wurtzite AlN co-doped with Si on 2.08% of cation sites and C on 2.08% of anion sites (σ = 0, single SQS configuration, Al47SiCN47) was studied in HSE06, where its static dielectric constant perpendicular to c at fixed strain equals 7.80 and its static dielectric constant parallel to c at constant strain, ε_∥^S equals 9.26.
w-ZnO:Mg with Mg at 66.7% of cation sites (film orientation (0001), 0% biaxial strain, Mg32Zn16O48 simulation cell, one quasi-random structure) was studied in PBEsol (remark: not checked against measurements), where its static dielectric constant perpendicular to c at fixed strain equals 6.68 and its static dielectric constant parallel to c at constant strain, ε_∥^S equals 7.95.
Within PBEsol, wurtzite-structure AlN containing 12.5 at.% lithium and 25 at.% silicon relative to total cations (σ = 0, single SQS configuration, Al30Si12Li6N48) is found to have a static dielectric constant perpendicular to c at fixed strain of 8.78 and a static dielectric constant parallel to c at constant strain, ε_∥^S of 10.56.
wurtzite Al0.75Sc0.25N with As on 2.08% of the anion sites (stress-free, one quasi-random Al36Sc12N47As cell) was studied in PBEsol, where its static dielectric constant perpendicular to c at fixed strain equals 9.90 and its static dielectric constant parallel to c at constant strain, ε_∥^S equals 13.37.
Within PBEsol, w-ZnO:Ca with Ca at 8.33% of cation sites (film orientation (0001), -3% biaxial strain, Zn44Ca4O48 simulation cell, one quasi-random structure) (remark: not checked against measurements) is found to have a static dielectric constant perpendicular to c at fixed strain of 9.23 and a static dielectric constant parallel to c at constant strain, ε_∥^S of 9.95.
w-GaN:Y with Y at 41.7% of cation sites (σ = 0, single SQS configuration, Ga28Y20N48) was studied in r2SCAN (remark: not checked against measurements), where its static dielectric constant perpendicular to c at fixed strain equals 12.30 and its static dielectric constant parallel to c at constant strain, ε_∥^S equals 15.32.
w-AlN:Y with Y at 25% of cation sites (σ = 0, single SQS configuration, Al36Y12N48) was studied in LDA, where its static dielectric constant perpendicular to c at fixed strain equals 10.18 and its static dielectric constant parallel to c at constant strain, ε_∥^S equals 13.04.
wurtzite-type AlN containing O at 12.5% of anion sites and charge-balancing cation vacancies at 4.17% of cation sites (no applied stress or strain, modeled with an Al46N42O6 cell) was studied in LDA, where its static dielectric constant perpendicular to c at fixed strain equals 7.65 and its static dielectric constant parallel to c at constant strain, ε_∥^S equals 10.22.
Within PBEsol, wurtzite GaN with Lu on 16.7% of the cation sites ((0001) film at +2% biaxial strain, one quasi-random Ga40Lu8N48 cell) (remark: not checked against measurements) is found to have a static dielectric constant perpendicular to c at fixed strain of 11.24 and a static dielectric constant parallel to c at constant strain, ε_∥^S of 13.23.
wurtzite GaN with Ca on 25% of the cation sites and Ti on 25% of the cation sites (stress-free, one quasi-random Ga24Ca12Ti12N48 cell) was studied in HSE06 (remark: not checked against measurements), where its static dielectric constant perpendicular to c at fixed strain equals 11.73 and its static dielectric constant parallel to c at constant strain, ε_∥^S equals 13.85.
Within r2SCAN, wurtzite-structure AlN containing 25 at.% magnesium and 8.33 at.% tungsten relative to total cations (σ = 0, single SQS configuration, Al32Mg12W4N48) is found to have a static dielectric constant perpendicular to c at fixed strain of 9.45 and a static dielectric constant parallel to c at constant strain, ε_∥^S of 11.48.
defective WZ Ga0.75Sc0.25N ([V_cation] = 2.08% of cation sites, [V_N] = 2.08% of N sites, mutually compensating) (σ = 0, single SQS configuration, Ga35Sc12N47) was studied in LDA (remark: not checked against measurements), where its static dielectric constant perpendicular to c at fixed strain equals 10.80 and its static dielectric constant parallel to c at constant strain, ε_∥^S equals 13.06.
wurtzite GaN with Be on 8.33% of the cation sites and Si on 8.33% of the cation sites (stress-free, one quasi-random Ga40Be4Si4N48 cell) was studied in HSE06 (remark: not checked against measurements), where its static dielectric constant perpendicular to c at fixed strain equals 9.46 and its static dielectric constant parallel to c at constant strain, ε_∥^S equals 10.73.
Within LDA, wurtzite-structure GaN containing 25 at.% magnesium and 25 at.% titanium relative to total cations (σ = 0, single SQS configuration, Ga24Mg12Ti12N48) (remark: not checked against measurements) is found to have a static dielectric constant perpendicular to c at fixed strain of 11.44 and a static dielectric constant parallel to c at constant strain, ε_∥^S of 13.32.
Within PBEsol, w-ZnO:Cd with Cd at 16.7% of cation sites (σ = 0, single SQS configuration, Zn40Cd8O48) (remark: not checked against measurements; the gap is narrow, which makes responses unsure) is found to have a static dielectric constant perpendicular to c at fixed strain of 11.22 and a static dielectric constant parallel to c at constant strain, ε_∥^S of 11.97.
wurtzite AlN co-doped with Zn on 4.17% of cation sites and O on 4.17% of anion sites (σ = 0, single SQS configuration, Al46Zn2N46O2) was studied in LDA, where its static dielectric constant perpendicular to c at fixed strain equals 8.14 and its static dielectric constant parallel to c at constant strain, ε_∥^S equals 9.57.